Simulation summary

PBEsol on rescaled r2SCAN geometries predicts that the V_Rh–He complex in RhAl (Pm$\bar{3}$m, No. 221) (remark: not checked against measurements) has a base-10 logarithm of the number of vacancies per host atom needed to bind half of the helium atoms at 100 °C of -53.0, a base-10 logarithm of the number of vacancies per host atom needed to bind half of the helium atoms at 400 °C of -29.0 and a base-10 logarithm of the number of vacancies per host atom needed to bind half of the helium atoms at 800 °C of -17.9.

DFT (r2SCAN) predicts that the V_Si–He complex in Mo$_{3}$Si (Pm$\bar{3}$n, No. 223) (remark: not checked against measurements) has a base-10 logarithm of the number of vacancies per host atom needed to bind half of the helium atoms at 100 °C of -44.9, a base-10 logarithm of the number of vacancies per host atom needed to bind half of the helium atoms at 400 °C of -25.4 and a base-10 logarithm of the number of vacancies per host atom needed to bind half of the helium atoms at 800 °C of -16.3.

RPBE on rescaled r2SCAN geometries gives He trapped at a vacancy of Ir in IrSi (Pnma) (remark: not checked against measurements) a base-10 logarithm of the number of vacancies per host atom needed to bind half of the helium atoms at 100 °C of -25.8, a base-10 logarithm of the number of vacancies per host atom needed to bind half of the helium atoms at 400 °C of -14.6 and a base-10 logarithm of the number of vacancies per host atom needed to bind half of the helium atoms at 800 °C of -9.5.